Simulation summary

| compound | symmetry | system | method | remark | formation energy E_f [eV] |
|---|---|---|---|---|---|
| Al5As6Ga | P3m1 | H_i^0, 36-atom cell, μi = μi(pure element) | RPBE | doubtful: it includes the strain energy of another functional's geometry | 1.8 |
| nevskite (BiSe) | - | C_i^0, Bi-rich case, periodic cell with 36 atoms | LDA | doubtful: it includes the strain energy of another functional's geometry | 4.9 |
| CaHf2MgP4 | P4/mmm | Va_Mg^0, 32-atom cell, μi = μi(pure element) | GGA-PBE | - | 3.4 |
| LuRu2Si2 | I4/mmm | Ru_Lu^0, 25-atom cell, μi = μi(pure element) | PET-MAD-S 1.6 (machine-learned potential) | - | 3.9 |
| rutile VO2 | P42/mnm | neutral H interstitial, 24-atom cell, O-rich | GGA-PBEsol | - | -0.3 |
| B11 AuTi | P4/nmm | Ti_Au^0, Au-rich case, periodic cell with 32 atoms | GGA-PBE | - | 2.2 |
| CaMg2 | P6_3/mmc | Va_Mg^0 (6-fold site), Mg-rich case, periodic cell with 36 atoms | GGA-PBEsol | doubtful | 1.0 |
| La2SbBi | R-3m | neutral Bi-on-Sb antisite, 28-atom cell, from the pure elements | GGA-PBEsol | - | 0.4 |
| WMoSe3Te | P3m1 | neutral W-on-Te antisite, 24-atom cell, from the pure elements | PET-MAD-S 1.6 (machine-learned potential) | doubtful: it includes the strain energy of another functional's geometry | 4.0 |
| chalcopyrite As2CdSn | - | As_Sn^0, 32-atom cell, μi = μi(pure element) | r²SCAN | - | 1.3 |
| Ge3N8Si3 | Imm2 | Va_Ge^0 (4-fold site), 28-atom cell, μi = μi(pure element) | GGA-PBEsol | doubtful: it includes the strain energy of another functional's geometry | 8.1 |
| Al3As2P | P3m1 | Va_Al^0 (next to 3 As and 1 P), 24-atom cell, μi = μi(pure element) | PET-OMat-S (machine-learned potential) | - | 4.1 |
| C15 Laves phase BaRh2 | - | Va_Ba^0, Ba-rich case, periodic cell with 24 atoms | GGA-PBEsol | doubtful | 2.9 |
| MoN2Ti | P-3m1 | B_i^0, 36-atom cell, μi = μi(pure element) | r²SCAN | - | 2.4 |
| AlRu3SiY | P-6m2 | Al_Y^0, 36-atom cell, μi = μi(pure element) | PET-OMat-S (machine-learned potential) | - | 3.2 |
| A15 GeMo3 | - | Va_Ge^0, Mo-rich case, periodic cell with 32 atoms | PET-OMat-S (machine-learned potential) | - | 2.2 |
| In3Ga2PAs4 | Cm | neutral In vacancy (next to 3 As and 1 P), 30-atom cell, from the pure elements | SCAN | doubtful: it includes the strain energy of another functional's geometry | 3.8 |
| LaNaO6Zr2 | Imm2 | Va_La^0, 40-atom cell, μi = μi(pure element) | r²SCAN | - | 12.8 |
| Rh2Ni3Al10 | P4/mmm | neutral Ni-on-Al antisite (next to 6 Al and 4 Ni), 30-atom cell, from the pure elements | PW91 | doubtful: it includes the strain energy of another functional's geometry | 0.2 |
| Zn4GeSiO8 | I-4 | neutral Zn interstitial, 28-atom cell, from the pure elements | GGA-PBE | doubtful: it includes the strain energy of another functional's geometry | 3.9 |
| Ni3Pd2PtSi3 | Amm2 | Va_Ni^0 (site 1 of 2), 36-atom cell, μi = μi(pure element) | r²SCAN | doubtful: it includes the strain energy of another functional's geometry | 1.2 |
| Al4In | I4/mmm | B_i^0, In-rich case, periodic cell with 25 atoms | LDA | doubtful: it includes the strain energy of another functional's geometry | 0.9 |
| MgZn5Se6 | Pmm2 | neutral Zn vacancy (site 1 of 3), 24-atom cell, from the pure elements | PET-OMat-S (machine-learned potential) | - | 3.4 |
| WMoTe4 | P-6m2 | neutral Te interstitial, under -1.5% of biaxial strain in the (0001) plane, 24-atom cell, from the pure elements | r²SCAN | doubtful: it includes the strain energy of another functional's geometry | 4.7 |
| zinc-blende GaP | - | Va_Ga^0, Ga-rich case, periodic cell with 32 atoms | GGA-PBE | doubtful: it includes the strain energy of another functional's geometry | 4.1 |
| CuAu-ordered AlAs2In | P-4m2 | Va_As^0, 32-atom cell, μi = μi(pure element) | GGA-PBEsol | - | 3.1 |
| AuPt7 | Fm-3m | Va_Pt^0 (next to 12 Pt), Au-rich case, periodic cell with 32 atoms | PET-OMat-S (machine-learned potential) | - | 1.2 |
| Fe2Ni | Immm | Va_Fe^0, Fe-rich case, periodic cell with 27 atoms | GGA-PBEsol | - | 1.8 |
| calcite-type CO3Zn | - | Va_Zn^0, 40-atom cell, μi = μi(pure element) | r²SCAN | - | 6.2 |
| SSe3W2 | P3m1 | Va_Se^0 (site 3 of 3), 24-atom cell, μi = μi(pure element) | GGA-PBE | doubtful: it includes the strain energy of another functional's geometry | 2.5 |
| AlGaIn2O6 | R3 | Va_Al^0, 40-atom cell, μi = μi(pure element) | GGA-PBEsol | - | 12.2 |
| AuInGa | F-43m | neutral Ga-on-In antisite, 24-atom cell, from the pure elements | PET-MAD-S 1.6 (machine-learned potential) | - | 0.1 |